Ru₃Cu₂ [R3̄m, #166]
functional: DFT (PBEsol)
formation energy: 0.25 eV atom⁻¹

Ga₂S₂Se [R3̄m, #166]
functional: r2SCAN+D3(BJ)
formation energy: -0.65 eV atom⁻¹

Pd₄Ni [R3̄m, #166], spins alternating (11-20) planes
functional: DFT (PBEsol)
net magnetic moment μ: 0.00 μB per atom

LiSeAsS [Cm], +0.5% biaxial strain in the (100) plane
functional: hybrid DFT (HSE06)
calculated smallest direct gap: 0.975 eV
median optical excitation energy: 1.720 eV